{"compound": "amorphous ZrO2 between TiN(001) electrodes with 5.2 more O per nm²", "system": "Zr atom (bonded to 7 O at 1.99 to 2.79 Å; bonded to the added O; 3.6 Å into the amorphous ZrO2 from the electrode's outer plane) at interstitial O (1.7 Å into the amorphous ZrO2 from the electrode's outer plane) in a stack", "method": "r²SCAN ΔSCF", "remark": "atoms' shifts narrowly missed their lab check; one small model of the interface; includes a wider rearrangement of the stack; atoms move off their sites; the oxide's binding energies are probably too high", "shift in Zr 3d core-electron binding energy (CEBE) on going from ZrF4 gas (vacuum-level zero) to the solid (Fermi-level zero) [eV]": -9.64}
{"compound": "Al(Me-amd)I2 on Al3Sc(111), mixed Al/Sc termination", "system": "Me-amd: N,N'-dimethylacetamidinate", "method": "rev-vdW-DF2", "remark": "this method missed its lab check on binding energies; an adsorbate has partly split; some starts fell apart, so it may be short-lived", "ΔG_ads (harmonic approximation, 200 °C, 10 Pa) [eV]": -0.52, "ΔG_ads (harmonic approximation, 300 °C, 10 Pa) [eV]": -0.20, "ΔG_ads (harmonic approximation, 400 °C, 10 Pa) [eV]": 0.11}
{"compound": "HfO2(-111) (monoclinic, fluorinated surface, 18.3 F/nm²)", "system": "ligand transfer F* + Hhfac → hfac* + HF, which hands hfac to a top Hf atom (originally bonded to 5 F and 3 O), periodic surface cell, 1.31 nm² in area", "method": "ωB97M-V//r²SCAN+rVV10", "remark": "r2SCAN+rVV10 missed its lab check on barriers; includes a rearrangement after desorption; the barrier may be largely the molecule's release from another site; the starting site has a lower form; the surface is metastable, as it has a lower form", "overall energy barrier, desorption included (largest energy rise from any state to any later state) [eV]": 1.18}
{"compound": "gas-phase dissociative ionization e⁻ + WCp(NO) → WCp + NO⁺ + 2 e⁻", "method": "PBE0-D3(BJ)//ωB97X-D3(BJ)", "remark": "not checked against measurements; a ground state's spin is unsure; a structure keeps a stray imaginary mode", "thermochemical onset at 0 K [eV]": 13.50}
{"compound": "CF adsorbate on a fluorinated α-Al2O3(0001) slab, 15.3 bridging F atoms/nm²", "system": "coverage 0.73 per nm², reacted: CF2 (with F from the surface, on Al)", "method": "HSE06-D3//r²SCAN+rVV10", "remark": "not checked against measurements; other products may be lower", "reactive adsorption energy from the gas (negative if exothermic) [eV]": -0.24}
{"compound": "(2×1)-reconstructed Si(100) surface with one Si–OH and one Si–H per dimer, all Si–OH on the same side of the row", "system": "C atom (in C5H9N2, which has no bond to the surface; bonded to 3 H and N; C-N 1.45 Å) of reacted 1,3-dimethylimidazol-2-ylidene (turned into C5H9N2 (with H from the slab, with no bond to the surface)), adsorbate coverage of 0.85 per nm²", "method": "r²SCAN ΔSCF on r²SCAN+rVV10 geometries", "remark": "not checked against measurements; other products may be lower", "core-level C 1s binding-energy shift (relative to C bonded to 3 H and N in gaseous IMe) [eV]": 0.46, "initial-state part of the C 1s shift (relative to C bonded to 3 H and N in gaseous IMe) [eV]": 1.64, "final-state (screening) part of the C 1s shift (relative to C bonded to 3 H and N in gaseous IMe) [eV]": -1.18}
{"compound": "Ni(CH2CHCH2)Cp adsorbed on Si-terminated NiSi2(111)", "method": "rev-vdW-DF2", "shortest Ni-Si distance (adsorbate Ni, surface Si) [Å]": 2.30, "shortest C-Si distance (adsorbate C, surface Si) [Å]": 1.91, "maximum Ni-C bond length within the adsorbate [Å]": 2.22, "longest C-C bond length in the adsorbate [Å]": 1.51}
{"compound": "underdense amorphous InGaZnO4 of density 4.75 g/cm³", "system": "O atom (bonded to 1 In and 2 Zn; 3.60 Å from the defect) at an O vacancy holding one H (charge +1; as H on metal; the missing O was bonded to 2 In and 1 Ga; nearest metals Ga at 1.7 Å, In at 2.1 Å, Zn at 3.3 Å, In at 3.4 Å and In at 3.6 Å)", "method": "HSE06 on r²SCAN geometries", "remark": "such values missed their lab check; a learned potential made the glass; includes a lasting rearrangement of the glass", "¹⁷O C_Q [MHz]": 3.82}
{"compound": "amorphous InGaZnO_x (In/Ga/Zn molar ratio 4/1/1)", "system": "O atom (neighbours Ga at 1.94 Å (which has 5 O), Zn at 2.05 Å (4 O), In at 2.21 Å (5 O), In at 2.23 Å (6 O); 2.57 Å from the defect) at an O vacancy (charge +2; the missing O was bonded to 3 In and 1 Zn; nearest metals Zn at 2.1 Å, In at 2.4 Å, In at 2.7 Å, In at 2.8 Å and Ga at 3.2 Å), spectrum broadened by 1 eV, photon energies calibrated using the experimental ZnO peak", "method": "r²SCAN with half a core hole", "remark": "not checked against measurements; a learned potential made the glass; includes a lasting rearrangement of the glass", "O K-edge absorption intensity at the top of peak 1 of 2 (as a cross section) [Mb]": 1.08, "O K-edge absorption cross section at the 2nd of 2 peaks [Mb]": 0.99}
{"compound": "SiH2(ads) → SiH(ads) + H(ads) on the Rh(111) surface", "method": "rev-vdW-DF2", "remark": "not checked against measurements; a bond is so stretched that an adsorbate may be little more than its pieces", "ΔE_rxn (species adsorbed separately) [eV]": -0.59}
{"compound": "amorphous InGaZnO_x (In/Ga/Zn molar ratio 1/3/6)", "system": "Ga atom (bonded to 4 O; 3.90 Å from the defect) at interstitial H (charge -1; as H on metal; nearest metals Zn at 1.7 Å, In at 1.8 Å, In at 2.7 Å, Zn at 3.3 Å and In at 3.4 Å)", "method": "HSE06 on r²SCAN geometries", "remark": "such values missed their lab check; a learned potential made the glass; usually not the lowest form at this charge; the sign means little, as η is near 1", "quadrupole interaction constant C_Q of the ⁷¹Ga nucleus [MHz]": -25.3}
{"compound": "aqueous conversion of [Ti(C2O4)2(OH)2]²⁻ (distorted octahedral, singlet, ligand bound by 4 carboxyl O) to [TiO(C2O4)2]²⁻ (square pyramidal, singlet, ligand bound by 4 carboxyl O)", "system": "balanced by liquid water; ligand, in any protonation state: oxalate", "method": "LC-ωPBE-D3(BJ)/SMD//B3LYP-D4 with no outer waters", "remark": "not checked against measurements", "ΔG°(25 °C) [kJ mol⁻¹]": 4.4}
{"compound": "H-covered AlN(0001)-2×2 with N adatoms", "system": "reaction In(CH3)3(g) + H* → In(CH3)2* + CH4(g) (exchange with a surface group; the molecule's C atom bonds to the surface group's H atom, and the rest of the molecule stays on the surface) at a surface N adatom, 1.00 nm² cell", "method": "RPBE//r²SCAN+rVV10", "remark": "not checked against measurements; a higher saddle may lie on the way", "activation energy from the adsorbed state [eV]": 1.47, "ETS relative to separated reactants [eV]": 1.41, "reverse reaction barrier relative to the adsorbed product state [eV]": 1.71}
{"compound": "gas-phase proton-transfer reaction RhCl(CO)2 + HCOOH → Rh(HCOO)(CO)2 + HCl", "method": "CCSD(T)//ωB97X-D3(BJ)", "remark": "the same calculation in ωB97M-V missed its lab check on activation energies; its basis overbinds saddles with such heavy atoms, so the barrier is probably too low", "enthalpic barrier at 298 K from infinitely separated reactants along the singlet reaction path [kJ mol⁻¹]": -37.4}
{"compound": "borosilicate glass (4 B : 15 Si) with a single Al interstitial", "system": "in the +1 charge state, mean over the most stable site of each cell", "method": "r²SCAN", "remark": "the glass is a bond-switching model", "Bader partial charge of aluminum [e]": 2.60, "total magnetization [μ_B]": 0}
{"compound": "Ir(211) with adsorbed cyclo-CH(CH2CH3)CH2CH2CH2CH2", "method": "r²SCAN+rVV10//rev-vdW-DF2", "remark": "the same calculation in rev-vdW-DF2 missed its lab check", "E_ads (negative if bound) [eV]": -1.25, "ΔE_form (ref. CH4(g) and H2(g)) [eV]": 4.02}
{"compound": "amorphous TiO2 with 4.1 OH per nm²", "system": "tetrakis(dimethylamido)molybdenum adsorbed, 1.46 nm² cell, gas at 10 Pa", "method": "transition-state theory on r²SCAN+rVV10", "remark": "not checked against measurements; an electron probably moves on adsorption; one patch of a glass that a learned potential made", "log10(θ) at adsorption-desorption equilibrium for the intact molecule, 250 °C, reactions ignored": 0.0}
{"compound": "Pt in place of one Ru atom 4.2 Å below the Ru/Si-terminated CsCl-type RuSi(110) surface", "method": "BEEF-vdW on rescaled rev-vdW-DF2 geometries", "remark": "the same calculation in rev-vdW-DF2 missed its lab check on pure metals", "reaction energy ΔE for host + Pt(s) → Pt-substituted host + Ru(s) [eV]": 0.80}
{"compound": "a-SiO2 (4.1 OH/nm²)", "system": "tricarbonyl(cycloheptatriene)molybdenum adsorbed, surface cell area 1.45 nm², p = 10 Pa", "method": "transition-state theory on r²SCAN+rVV10", "remark": "not checked against measurements; one patch of a glass that a learned potential made; the slab has a lower form", "log10(θ) at adsorption-desorption equilibrium for the intact molecule, 250 °C, reactions ignored": -5.0}
{"compound": "same-side Se divacancy in free-standing single-layer 1T-PtSe2", "method": "rev-vdW-DF2", "remark": "depends on the cell's size; not checked against measurements", "neutral defect formation energy relative to bulk Se [eV]": 3.73, "E_f (q = 0, Pt-rich) [eV]": 2.85, "E_f (q = 0, Se-rich) [eV]": 3.73}
{"compound": "H_i near the a-Al2O3/a-InGa3Zn2O8 interface", "system": "d = 0.6 Å from interface 1 into a-InGa3Zn2O8, bonding: 1 O (q = +1), 1 Zn (q = -1)", "method": "HSE06", "remark": "one site in one model; its depth differs with its charge; this method missed its lab check", "defect effective U parameter centered on charge state 0 [eV]": -4.03}
{"compound": "reaction Co(tmeda)Cl2* → Co(CH3N(CH3)CH2CHN(CH3)CH3)Cl2* + H* on Si-terminated CoSi2(111)", "system": "tmeda: tetramethylethylenediamine", "method": "harmonic transition-state theory on RPBE//rev-vdW-DF2", "remark": "a bond is so stretched that an adsorbate may be little more than its pieces; the path may rise further; the barrier may be too low, as DFT didn't follow the whole path; only an estimate, as no saddle converged", "300 °C reverse rate constant per site at unit coverages, log10(k/s⁻¹)": -5.3}
{"compound": "TiO2 in the rutile structure with Ti partially replaced by La and P (1 and 1, respectively, in 8 formula units)", "system": "energetically most favorable arrangement found, no external stress, P1 space group, axes of the rutile parent cell with a ≤ b, single-domain fixed-cell response at 0 K", "method": "r²SCAN+rVV10 with PBEsol's Born charges and ε∞", "remark": "this method missed its lab check; the rutile cell is partly reconstructed; undoped rutile TiO2 comes out much too soft", "orientationally averaged static dielectric constant": 24.5, "zero-frequency relative permittivity along a": 21.5, "static permittivity εb": 23.9, "c-axis static dielectric constant": 28.2}
{"compound": "TiC", "space_group": "Fm-3m", "system": "randomly placed O atoms on C sites, 5.8 per 100 lattice sites, or 12% of the C sites", "method": "GGA-PBEsol", "typical nearest-neighbour O–O separation [Å]": 3.02, "typical shortest O–C distance for each O atom [Å]": 2.99, "typical shortest O–Ti distance for each O atom [Å]": 2.11, "typical nearest-neighbour C–C separation [Å]": 3.02, "typical shortest C–Ti distance for each C atom [Å]": 2.10, "typical nearest-neighbour Ti–Ti separation [Å]": 2.99}